Calculated properties

HfB2 (hafnium diboride) (space group P6/mmm, no. 191), Pt incorporated on the B sublattice (Pt_B)
functional: optB86b-vdW on r²SCAN geometries
remark: not checked against measurements; may not be converged with the cell's size
solution energy of Pt relative to bulk Pt and bulk B: 4.03 eV

TiTaN2 (space group I41/amd, no. 141), Cr in an interstitial position (Cr_i), chemically ordered alloy
functional: r²SCAN
remark: not checked against measurements
dissolution energy of Cr, referenced to bulk Cr: 6.14 eV

an extra Rh atom in amorphous Si4O5N2, charge +2, Fermi level at mid-gap, mean over cells' lowest sites
functional: r²SCAN+rVV10 on r²SCAN geometries
remark: not checked against measurements; a learned potential made the glass
dissolution energy relative to bulk Rh: 5.07 eV
solution energy referenced to the isolated Rh atom: -0.72 eV

Ni interstitial in a-Ta2O5, defect charge +3, EF at mid-gap, mean over cells (lowest-energy site in each)
functional: r²SCAN
remark: not checked against measurements; a learned potential made the glass
dissolution energy relative to bulk Ni: 0.65 eV
solution energy referenced to the isolated Ni atom: -3.94 eV

Ni3Si (trinickel silicide) (space group Pm-3m, no. 221), Co in an interstitial position (Co_i)
functional: optB86b-vdW on r²SCAN geometries
remark: not checked against measurements
dissolution energy of Co, referenced to bulk Co: 3.63 eV

Ti2AlN (space group P63/mmc, no. 194), Cd incorporated on the Ti sublattice (Cd_Ti)
functional: r²SCAN
remark: not checked against measurements
solution energy of Cd relative to bulk Cd and bulk Ti: 3.60 eV

Ta5N6 (space group P63/mcm, no. 193), Mg in an interstitial position (Mg_i)
functional: RPBE on r²SCAN geometries
remark: not checked against measurements
dissolution energy of Mg, referenced to bulk Mg: 0.18 eV

Ir interstitial in a-LaAlO3, defect charge +2, EF at mid-gap, mean over cells (lowest-energy site in each)
functional: r²SCAN+rVV10 on r²SCAN geometries
remark: not checked against measurements; a learned potential made the glass
dissolution energy relative to bulk Ir: 3.06 eV
solution energy referenced to the isolated Ir atom: -4.52 eV

an extra Nb atom in amorphous InGaZnO4, charge +5, Fermi level at mid-gap, mean over cells' lowest sites
functional: r²SCAN+rVV10 on r²SCAN geometries
remark: not checked against measurements; a learned potential made the glass
dissolution energy relative to bulk Nb: -6.77 eV
solution energy referenced to the isolated Nb atom: -13.53 eV

Pt interstitial in a-Si2N2O, q = 0, ensemble mean over amorphous models, lowest-energy site in each
functional: PBEsol on r²SCAN geometries
remark: not checked against measurements; a learned potential made the glass; the guest binds to a flaw of the glass in some cells
dissolution energy relative to bulk Pt: 1.40 eV
solution energy referenced to the isolated Pt atom: -5.02 eV

NbAl3 (niobium trialuminide) (space group I4/mmm, no. 139), In incorporated on the Nb sublattice (In_Nb), chemical potentials bounded by the elemental phases or spontaneous vacancy formation, competing compounds not considered
functional: RPBE on r²SCAN geometries
remark: not checked against measurements
dissolution energy of In from bulk In (Nb-rich): 4.01 eV
dissolution energy of In from bulk In (Al-rich): 2.34 eV

V2AlC (vanadium aluminum carbide) (space group P63/mmc, no. 194), Zn incorporated on the Al sublattice (Zn_Al)
functional: optB86b-vdW on r²SCAN geometries
remark: not checked against measurements
solution energy of Zn relative to bulk Zn and bulk Al: 0.50 eV